Calculations on polar orthorhombic (Pca21) Hf0.5Zr0.5O2 with Mg on 3.12% of the cation sites and compensating vacancies on 1.56% of the O sites ((111) film at +3% biaxial strain, one quasi-random Zr16Hf15MgO63 cell, single domain, axis 1 the long one and 3 along the polarization as counted from fluorite) with PBEsol (remark: not checked against measurements) yield an elastic stiffness constant C11 of 214 GPa, an elastic stiffness constant C22 of 345 GPa, an elastic stiffness constant C33 of 352 GPa, an elastic stiffness constant C23 of 102 GPa, an elastic stiffness constant C13 of 52 GPa and an elastic stiffness constant C12 of 72 GPa.

With HSE06 on r²SCAN geometries, we obtain for an O atom (bonded to 2 In and 1 Ga; 3.49 Å from the defect) at interstitial H (charge -1; as H on metal; nearest metals In at 1.7 Å, Zn at 2.3 Å, Ga at 3.0 Å, In at 3.4 Å and In at 3.4 Å) in amorphous In-Ga-Zn oxide (In:Ga:Zn = 2:1:1) (remark: such values missed their lab check; a learned potential made the glass; usually not the lowest form at this charge) a ¹⁷O quadrupolar coupling constant C_Q of 5.06 MHz.

Calculations on monoclinic (P21/c) ZrO2 with La on 3.12% of cation sites and F on 1.56% of anion sites (fully relaxed, single Zr31LaO63F SQS) with r²SCAN+rVV10 yield a monoclinic angle β of 99.0 ° and a V/N_cation of 35.44 Å^3.

With PBEsol, we obtain for ZrO2:Pb (Pca2₁, 6.25% cation-site substitution, 3.12% of O sites vacant for charge balance) (0 GPa, one Zr30Pb2O62 quasirandom supercell, spatially uniform +P to −P switching, cross-plane oxygen motion through Pbcm) (remark: the same calculation in r2SCAN+rVV10 missed its lab check; real films switch at far lower fields) an intrinsic switching field from the maximum slope of the energy path, forward of 13.7 MV/cm and an intrinsic coercive field from the maximum slope of the switching path, backward of 13.7 MV/cm.

With LAK on r²SCAN geometries, we obtain for an O atom (bonded to 3 In; 2.52 Å from the defect) at interstitial H (charge -1; as H on metal; nearest metals In at 1.9 Å, In at 1.9 Å, In at 3.0 Å, In at 3.1 Å and In at 3.4 Å) in indium zinc oxide (amorphous, 2 In per 1 Zn) (remark: such values missed their lab check; a learned potential made the glass; the structure isn't a minimum in HSE06; usually not the lowest form at this charge) a ¹⁷O quadrupolar coupling constant C_Q of 3.36 MHz.

With r²SCAN molecular dynamics, we obtain for the recoil ejection of H3O from the surface of α-quartz SiO2(0001) with 9.7 geminal silanols per nm², then modified (added HCl: 4.2 per nm²) (kick along the outward normal to the group H3O as a whole, which has no covalent bonds to the surface and whose O is outermost, 1.44 nm² cell at 0 K, one trajectory after a recoil of 7.099 eV) a vertical displacement of H3O at 6.37 fs of 0.540 Å, a vertical displacement of H3O at 12.84 fs of 1.06 Å, a vertical displacement of H3O at 19.56 fs of 1.58 Å, a vertical displacement of H3O at 25.76 fs of 2.03 Å, a vertical displacement of H3O at 33.71 fs of 2.58 Å and a vertical displacement of H3O at 40.41 fs of 3.02 Å.

With optB88-vdW//rev-vdW-DF2, we obtain for the H-transfer step from adsorbed CH3N(CH)CHCN(CH3)CH3 to the Co(0001) surface, CH3N(CH)CHCN(CH3)CH3* → CH3N(CH)CHCN(CH2)CH3* + H* (remark: the same calculation in rev-vdW-DF2 missed its lab check) an activation energy (E_a) relative to the adsorbed reactant state of 0.91 eV.

With PBEsol, we obtain for Mg/Sb co-substituted rutile TiO2 (1 Mg and 2 Sb per 8 f.u., each replacing one Ti) (lowest-energy configuration found, zero stress, space group Imm2, ideal rutile axes a ≤ b) (remark: the same calculation in PBEsol on the r2SCAN+rVV10 structure missed its lab check; its symmetry isn't settled) an a-axis high-frequency permittivity ε_∞ of 5.67, a bb component of the electronic dielectric tensor of 5.67 and a high-frequency dielectric constant along c of 6.35.

Calculations on the gas-phase ion-pair formation e⁻ + RhCp(C2H4) → Rh(C2H4)⁺ + Cp⁻ + e⁻ with B2GP-PLYP-D3(BJ)//ωB97X-D3(BJ) (remark: not checked against measurements) yield a thermochemical onset at 0 K of 8.85 eV.

With B2GP-PLYP-D3(BJ)//ωB97X-D3(BJ), we obtain for gaseous NbMe (name: methylniobium) (remark: the triplet is spin-contaminated, so the true gap may differ much) a relative electronic energy of the triplet (quintet = 0) of 0.43 eV.

Calculations on an In atom (bonded to 6 O; 3.92 Å from the defect) at an O vacancy (charge +2; the missing O was bonded to 3 In; nearest metals In at 1.9 Å, In at 2.3 Å, In at 2.3 Å, Ga at 3.0 Å and Ga at 3.5 Å) in non-crystalline InGaZnO4 formed by cooling at 3 kelvin per picosecond with r2SCAN (remark: not checked against measurements; a learned potential made the glass; without the cell's charged background, about 0.2 eV higher per unit of positive charge; with the core hole its sign may differ) yield an In 1s XPS binding energy shift (initial-state approximation) referenced to the mean of all In sites in the defect-free film of 0.21 eV and a ΔE_B(In 1s, initial state) with respect to the same site in the defect-free cell of 0.18 eV.

With RPBE//rev-vdW-DF2, we obtain for the surface step CH3CH2CH(ads) → CH3CH2C(ads) + H(ads) on CsCl-structured RuSi(110) with mixed Ru/Si termination an activation energy (E_a) relative to the adsorbed reactant state of 0.25 eV.

With optB88-vdW//rev-vdW-DF2, we obtain for the reaction Ir(EtCp)(cod)* → Ir(cod)* + (EtCp)* on Si-terminated IrSi(011) (axes b < a < c) (cod: 1,5-cyclooctadiene) (remark: this method puts whole depositions too far uphill) a reaction energy for separately adsorbed reactants and products of -1.94 eV.

With r²SCAN+rVV10, we obtain for a Pca2_1 Hf0.5Zr0.5O2(111) ferroelectric capacitor with Cu(111) electrodes under short-circuit boundary conditions (monodomain ordered-alloy ferroelectric 6 cation layers thick, fcc Cu constrained to its in-plane lattice, abrupt interfaces, polarization with respect to Fm-3m fluorite) (remark: not checked against measurements; the electrode is strained by up to 5.7%) an electric field across the film thickness (negative when opposing the polarisation) of -0.8 MV/cm.

With HSE06-D3//r²SCAN+rVV10, we obtain for WF6 adsorbed on a bare MgO(100) slab (not dissociated, surface concentration 0.71E14 cm-2) (remark: not checked against measurements; a bond of the surface opens) an adsorption energy E_ads (negative = exothermic) of -2.36 eV.

Calculations on interstitial C next to interstitial H in diamond cubic Si [Fd-3m] (charge 0, spin 1/2, about C1 symmetry, nucleus: Si with 1 C at 1.91 Å and 3 Si at 2.32 to 2.44 Å, 2.77 Å from the atom with the most spin) with r²SCAN on HSE06 geometries (remark: the isotropic part lacks core polarization) yield an A_iso(²⁹Si) of -39.6 MHz and a ²⁹Si dipolar hyperfine coupling T (A∥ = a_iso + 2T) of -1.38 MHz.